| compound | symmetry | system | observed | theory | result |
|---|---|---|---|---|---|
| hcp Nb | - | - | - | DFT-PBE | electronic density of states near the Fermi level (within about 0.2 eV) 1.411 states/eV per atom; average band velocity magnitude at E$_F$ 4.695 10⁵ m/s; relative energy vs. the P6/mmm polymorph 94.25 meV per atom |
| wurtzite BN | - | +2% biaxial strain parallel to (11$\bar{2}$0) | unstrained BN (wurtzite (B4), P63mc): a = 2.55, c = 4.215 Å (X-ray powder diffraction); unstrained BN (wurtzite, P63mc): density = 3.48 g/cm³ (300 K) | DFT-PBEsol | unit-cell parameter a 2.578 angstrom; unit-cell parameter c 4.289 angstrom; ρ 3.378 g/cm3; ⟨d$_{NN}$⟩ 1.568 angstrom; min. B–1NN distance 1.568 angstrom; distance from boron to the furthest atom in its first coordination sphere 1.608 angstrom |
| Fe$_3$Co | No. 65 | uniaxial [010] strain of -3% | - | DFT-PBE | electronic density of states near the Fermi level (within about 0.2 eV) 0.750 states/eV per atom; average band velocity magnitude at E$_F$ 3.546 10⁵ m/s; spin polarisation in the vicinity of the Fermi level -15.10 %; maximum local spin moment 2.480 μ_B; applied uniaxial stress (σ > 0 for tension) -7.105 GPa |
| Ni$_3$Co$_3$Al$_2$ | No. 187 | - | - | DFT (LDA) | electronic density of states near the Fermi level (within about 0.2 eV) 1.354 states/eV per atom; spin polarisation in the vicinity of the Fermi level -61.37 %; maximum local spin moment 1.020 μ_B |